Computed values

r2SCAN with HSE06 band edges + a polaron self-interaction correction predicts that substitutional cadmium on the magnesium site (CdMg) in normal spinel Al2MgO4 (under the most favourable growth conditions for the dopant, Δμ_Cd = 0 eV and Δμ_Mg = -3.73 eV relative to the elemental phases) (remark: not checked against measurements) has an E_form at the VBM (q = +1) of -0.51 eV.